Calculated properties

hcp Fe (P63/mmc), spins 120° spiral / PBEsol (remark: doubtful) / average DOS within approximately ±0.4 eV of the Fermi level: 1.274 states/eV per atom / largest atomic spin magnetic moment: 0.050 μB; vs observed: Fe (γ (fcc)): ordered moment 0.7 μB (for Fe, precipitates in fcc copper, 1.5-4.6 K, neutron diffraction)
W<sub>3</sub>TaS<sub>8</sub> (P-6m2, #187) / r2SCAN+D3(BJ) / average DOS within approximately ±0.4 eV of the Fermi level: 0.180 states/eV per atom
Ta<sub>5</sub>CoRu<sub>5</sub>Pt (Imm2, #44) / HSE06 / average DOS within approximately ±0.4 eV of the Fermi level: 0.440 states/eV per atom
K<sub>2</sub>TaAlO<sub>6</sub> (P4/mmm, #123), P4/mmm ordered phase, 33% dissimilar pairs / PBEsol+SOC (remark: doubtful) / average DOS within approximately ±0.4 eV of the Fermi level: 0.630 states/eV per atom